First-principles data

When the reaction O-H* + O-Sn(iPr)(NMe2)2* → (O)2Sn(iPr)(NMe2)* + HNMe2 (later ligand exchange; following O-H* + Sn(iPr)(NMe2)3 → O-Sn(iPr)(NMe2)2* + HNMe2; the grafted Sn is bonded to one O of the surface) on a-SiO2 at a surface coverage of 4.1 OH/nm² (1.45 nm² surface cell) is calculated with r2SCAN+rVV10 (remark: not checked against measurements; may be largely strain; one patch of a glass that a learned potential made), the reaction energy ΔE with the products at infinite separation is 0.64 eV, the energy of reaction to the adsorbed products, without desorption is -0.23 eV and the E_des of the gas-phase product is 0.87 eV.

We ran RPBE//rev-vdW-DF2 on the surface reaction CH3_ads → CH2_ads + H_ads on single-crystal Rh(100) (remark: not checked against measurements) and found that its reaction energy for separately adsorbed reactants and products is -0.04 eV.

When Mo(NH2)(PF3)3* → Mo(NH2)(PF3)2* + PF3* on the Mo/N-terminated β-Mo2N(001) surface is calculated with rev-vdW-DF2 (remark: this method puts whole depositions too far uphill), the reaction energy for separately adsorbed reactants and products is 0.29 eV.

When the reaction Al(CH3CH(CH2)CH3)I2* → AlI2* + CH3CH(CH2)CH3* on Al/Cu-terminated θ-CuAl2(101) is calculated with rev-vdW-DF2 (remark: this method puts whole depositions too far uphill), the reaction energy for separately adsorbed reactants and products is 0.34 eV.

We ran r2SCAN+rVV10//rev-vdW-DF2 on the elementary step CH2OH* → CH2* + OH* over Al/Cu-terminated η2-CuAl(001) with lattice axes ordered b < c < a (remark: not checked against measurements) and found that its reaction energy for separately adsorbed reactants and products is -0.97 eV.

When the reaction Me* + H* → CH4 (ligand's removal by adsorbed hydrogen; following CH4 → Me* + H*) on clean Cu(111) (surface cell area 0.88 nm²) is calculated with r2SCAN+rVV10 (remark: not checked against measurements), the reaction energy with products at infinite separation is -0.33 eV, the pre-desorption reaction energy (to adsorbed products) is -0.48 eV and the desorption energy of the gas-phase product is 0.15 eV.

We ran r2SCAN on r2SCAN+rVV10 geometries on the reaction Si-Si + HCl → Si-Cl + H-Si of one molecule with one Si-Si bond in amorphous hydrogenated silicon-rich nitride (SiN:H) with 13 atomic percent hydrogen (simulation cell Si52N56H16) (single representative site, bond length 2.41 Å, nearest neighbors 1 H, 2 N and 1 Si for the attacked Si and 3 N and 1 Si for the leaving Si, whose other bonds lie at 107°, 110° and 111° to the breaking bond) (remark: the same calculation in r2SCAN+rVV10 missed its lab check on reaction energies; the glass is a bond-switching model) and found that its ΔE_rxn (vs. free molecule + empty glass, negative = favourable) is 0.58 eV.

When the reaction CH3OH* → CH3* + OH* on Mo/Si-terminated tetragonal MoSi2(110) is calculated with RPBE//rev-vdW-DF2 (remark: not checked against measurements), the reaction energy for separately adsorbed reactants and products is -0.52 eV.

We ran rev-vdW-DF2 on the conversion of one adsorbed N2H4 to 2 adsorbed NH2 species on the molybdenum (321) surface precovered by (CH3)3CN at an areal density of 3.0 per nm² (1.67 nm² surface supercell) (remark: not checked against measurements; the layer has a lower arrangement that the search missed; the search may have missed a lower arrangement of the layer) and found that its reaction energy for separately adsorbed reactants and products is -3.32 eV.

We ran r2SCAN+rVV10//rev-vdW-DF2 on the reaction Al(acac)(CH3)2* → Al(acac)(CH3)* + CH3* on Al/Ru-terminated RuAl(110) (acac: acetylacetonate) (remark: this method puts whole depositions too far uphill; the slab's lower magnetic state isn't used) and found that its reaction energy for separately adsorbed reactants and products is -0.30 eV.

We ran RPBE//rev-vdW-DF2 on the conversion of adsorbed Al(CH3)2Cl and adsorbed Ti(CH3)Cl3 into adsorbed Al(CH3)2Cl2 and adsorbed Ti(CH3)Cl2 on Al-terminated Al3Ti(110) (remark: this method puts whole depositions too far uphill; an adsorbate has partly split) and found that its reaction energy for separately adsorbed reactants and products is -0.14 eV.

When the etch step (*N)SiF3 + CF4(g) → *N(CF3) + SiF4(g) (CF4 breaking the last Si-N back bond; once the site has reacted with 2 HF) on amorphous Si3N4 surface bearing 4.3 fluorine atoms and 4.3 NH groups per square nanometer (four-coordinate Si site, Si-F = 1.57/1.58/1.58 Å and Si-N = 1.67 Å in the initial state, 1.67 Å bond dissociates, 1.16 nm² periodic cell) is calculated with RPBE//r2SCAN+rVV10 (remark: not checked against measurements; its edge-sharing tetrahedra may be unusually reactive; one patch of a glass that a learned potential made; one site of one small amorphous model; the surface is metastable, as it has a lower form), the energy of reaction for infinitely separated reactants and products is -0.64 eV, the reaction energy ΔEr (free reactants to adsorbed products, desorption excluded) is -0.45 eV and the desorption energy E_des of the volatile product is -0.19 eV.

We ran rev-vdW-DF2//r2SCAN+rVV10 on the etch step *YF3 + *O + HF(g) + H2O(g) → *YF3-F + *O-H + H2O(g) (HF splitting its H-F bond over YF3 and O, with H2O as the proton's relay) on bixbyite-structure Y2O3(111) after fluorination, 9.3 F·nm⁻² (1.94 nm² supercell) (remark: not checked against measurements; an adsorbed atom ends beneath the surface; the surface has many forms, and lower ones may exist) and found that its ΔE_rxn (separated reactants → separated products, best site found) is -0.56 eV.

We ran optB88-vdW//rev-vdW-DF2 on the reaction Si3H8* → SiH3SiH2* + SiH3* on Ru/Si-terminated CsCl-type RuSi(110) precovered with 6.2 CO per nm² (0.97 nm² surface supercell) (remark: not checked against measurements; it may split as it lands) and found that its reaction energy for separately adsorbed reactants and products is -1.04 eV.

We ran rev-vdW-DF2 on Hf(NH3)Cl(ads) → Hf(NH3)(ads) + Cl(ads) on HfN(100) with mixed Hf/N termination (remark: this method puts whole depositions too far uphill) and found that its reaction energy for separately adsorbed reactants and products is 0.64 eV.

We ran rev-vdW-DF2//r2SCAN+rVV10 on the reaction SiH2Cl2(g) → SiHCl2* + H* (dissociative adsorption; SiHCl2 goes to the B atom and H to the Ge atom) at the two atoms of one dimer (bare Ge and bare B) on clean (001) surface of germanium with 2×1 periodicity (surface cell area 2.56 nm²) (remark: not checked against measurements) and found that its E_rxn at the most stable site found (product vs. separated reactants) is -1.81 eV.

When dissociation of adsorbed cyclo[C(CH2CH3)(SiH3)CHCHCHCH] into adsorbed EtCp and adsorbed SiH3 on Ni/Si-terminated NiSi(010), with axes b < a < c is calculated with RPBE//rev-vdW-DF2 (remark: not checked against measurements; a pose with a barely broken bond is lower), the reaction energy for separately adsorbed reactants and products is -0.32 eV.

When the reaction Si3H8* → SiH3SiHSiH3* + H* on Si-terminated NbSi2(10-12) precovered with 13.7 Si per nm² (1.53 nm² cell) is calculated with RPBE//rev-vdW-DF2 (remark: not checked against measurements; the layer has a lower arrangement that the search missed), the reaction energy for separately adsorbed reactants and products is -0.97 eV.

When the etch step (*Ge)2GeI2 → the surface without it + GeI2(g) (GeI2 leaving; once the site has reacted with 1 HI) on Ge(100)-(2×1), with one H on each dimer atom (1.28 nm² cell) is calculated with r2SCAN+rVV10 (remark: not checked against measurements), the reaction energy to the pre-desorption adsorbed state is 1.61 eV.

When the breakup of surface-bound SiI2CH3 into surface-bound SiICH3 and I fragments on (021)-oriented, Si-terminated C49 TiSi2 (crystal axes chosen so that a < c < b) is calculated with rev-vdW-DF2 (remark: not checked against measurements), the reaction energy for separately adsorbed reactants and products is -0.78 eV.

We ran RPBE//rev-vdW-DF2 on the SiHCl3* → SiHCl2* + Cl* elementary reaction on Si-terminated IrSi ((011) facet, axes b < a < c) with an Si precoverage of 7.6 per nm² (1.57 nm² surface supercell) (remark: not checked against measurements; the surface itself rearranges; a pose with a barely broken bond is lower; an adsorbed state may be short-lived) and found that its reaction energy for separately adsorbed reactants and products is -0.84 eV.

We ran r2SCAN+rVV10//rev-vdW-DF2 on the reaction NH3* + I* → NH2* + HI* on Al-terminated D023-ZrAl3(110) (remark: not checked against measurements) and found that its reaction energy for separately adsorbed reactants and products is 1.11 eV.

When Ni(tmeda)Cl2* + Al(CH3)2* → Ni(tmeda)Cl* + Al(CH3)2Cl* on Al-terminated Ni2Al3(10-11) (tmeda: tetramethylethylenediamine) is calculated with rev-vdW-DF2 (remark: this method puts whole depositions too far uphill), the reaction energy for separately adsorbed reactants and products is -0.54 eV.

When the elementary step HF(ads) + O(ads) → OH(ads) + F(ads) on Ir(100) is calculated with optB88-vdW//rev-vdW-DF2 (remark: not checked against measurements), the reaction energy for separately adsorbed reactants and products is -0.51 eV.